BiBO3 (space group R3m) by DFT-r2SCAN → computed bandgap 3.4 eV
Rb2SbF5 (space group Cmcm) by DFT-HSE06 → computed bandgap 6.1 eV
Sm3WO9B (space group P6_3) by DFT-HSE06 (remark: 4f levels left out) → computed bandgap 4.9 eV
LiZrTe2 (space group R-3m) by DFT-HSE06 → computed bandgap 0.0 eV
ZnLiI5 (space group Cm) by DFT-HSE06 → computed bandgap 2.1 eV
Sn2RbIBr4 (space group I4/mcm) by DFT-HSE06 → computed bandgap 2.4 eV
RuY2Si2 (space group C2/m) by DFT-r2SCAN → computed bandgap 0.0 eV
Li2GeTe3 (space group Imm2) by DFT-HSE06 → computed bandgap 0.6 eV
CaLi2C (space group Fm-3m) by DFT-HSE06 → computed bandgap 1.2 eV
YTeI (space group Pmmn) by DD-r2SCANH with spin-orbit coupling → computed bandgap 2.3 eV
ZnCdGe2O6 (space group R3) by DFT-HSE06 → computed bandgap 3.8 eV
Be23Hf6 (space group Fm-3m) by DFT-r2SCAN → computed bandgap 0.0 eV